Formula & Symmetry & System & Method & Remark & Isotropic hyperfine parameter a(⁶⁹Ga) [MHz] & Ga-69 dipolar hyperfine constant A_dip (A∥ = A_iso + 2A_dip) [MHz] \\
\hline
InGaZnO4 & P2/m & zinc antisite on the gallium site adjacent to a tin-for-indium substitution, Ga and Zn ordered in rows, charge +1, spin 1/2, on the In site with 6 O at a mean 2.19 Å, about Cs symmetry, nucleus: Ga with 5 O at 1.89 to 2.00 Å, 1.94 Å from the atom with the most spin & DD-PBE0 on HSE06 geometries & the isotropic part lacks core polarization & -68.1 & 1.10 \\
monoclinic Ga2O3 & - & carbon interstitial, charge +3, spin 1/2, about Cs symmetry, nucleus: Ga with 6 O at 1.87 to 2.16 Å, 2.56 Å from the atom with the most spin & r2SCAN on HSE06 geometries & this charge is never the stable one; the isotropic part lacks core polarization; in a test radical the isotropic part was over 25% off the all-electron value & 150 & 2.50 \\
wurtzite GaN & P63mc & hydrogen interstitial adjacent to a gallium vacancy, charge +1, spin 3/2, about Cs symmetry, nucleus: Ga with 4 N at 1.93 to 1.95 Å, 1.94 Å from the atom with the most spin & PBEsol on HSE06 geometries & a state with opposed spins is lower; the ground state is unsure; the isotropic part lacks core polarization & -28.0 & -0.48 \\
zincblende GaAs & - & gallium antisite on the arsenic site, charge +1, spin 3/2, about Td symmetry, nucleus: Ga with 4 Ga at 2.56 to 2.59 Å, part of the defect and with the most spin & r2SCAN on HSE06 geometries & the ground state is unsure; the isotropic part lacks core polarization; in a test radical the isotropic part was over 25% off the all-electron value & -154 & 0.00 \\